Simulation summary

Formula, Symmetry, System, lab value, Method, Remark, Result
Bi2Te3, -, "free-standing 2D crystal, +1% uniaxial strain along a shortest lattice vector", -, HSE06@PBE, -, theoretical lowest direct bandgap 1.805 eV
BiInS3, R3c, -, -, r²SCAN, -, hole conductivity effective mass (directional harmonic mean) 0.804 m_0
ordered Ge0.75Si0.25O2, C2, +2% biaxial strain in the (001) plane, -, GLLB-SC, -, electron effective mass m* 0.57 m_0
GeSiO4, Cmmm, -2% uniaxial strain along [001], -, GGA-PBEsol, without LO-TO splitting, ω_max(Γ) 885 1/cm
GeSi15, P3m1, +2.4% shear strain between [0001] and [11-20], -, CHGNet 0.3.0 (machine-learned potential), -, E(ε) − E(0) 1.084 meV per atom; shear stress 0.668 GPa
Al2NP, P3m1, -, -, GGA-PBE, -, lowest q = 0 optical phonon frequency ν_opt (minus sign if imaginary) 81.90 1/cm
InVO4, Cmmm, -, -, LAK, -, electron effective mass m* 0.98 m_0
Ge3S2Se4, P-3m1, -, -, r2SCAN+D3(BJ), -, electronic density of states near the Fermi level (within about 0.2 eV) 0.130 states/eV per atom
CaSrCrBiSe6, F-43m, -, -, WC, -, electronic density of states near the Fermi level (within about 0.2 eV) 0.776 states/eV per atom; spin polarization near EF 40.46 %; largest local magnetic moment (spin contribution) 2.599 Bohr magnetons
rhodochrosite (MnCO3), -, -, "ordered moment 5 μB (calcite, for Mn)", PBEsol+U, -, largest local magnetic moment (spin contribution) 4.649 Bohr magnetons
Au4InGe, P-6m2, -, -, BLYP, -, electronic density of states near the Fermi level (within about 0.2 eV) 0.310 states/eV per atom
Heusler MnCo2Si, Fm-3m, -, -, GGA-PBEsol, -, bulk elastic modulus 245 GPa
Ga5Al2SbAs6, R3m, -, -, GGA-PBEsol, -, volumetric mass density 4.880 g/cc; mean nearest-neighbour distance 2.467 Å; a-axis lattice constant 4.058 Å; c lattice constant 69.71 Å; average nearest-neighbor distance at the 4-coordinate Sb site 2.596 Å
Mg2CdZnO4, P4/mmm, -, -, SevenNet-l3i5 (machine-learned potential), without LO-TO splitting, ω_max(Γ) 533 1/cm
ordered Hf0.75Zr0.25O2, P-4m2, "+2.4% biaxial strain in the (001) plane, other dimensions held", -, LDA, -, theoretical band gap 3.8 eV
ordered Ge1.5Si1.5N4, C2, -, -, LAK, doubtful, hole conductivity effective mass (directional harmonic mean) 1.465 m_0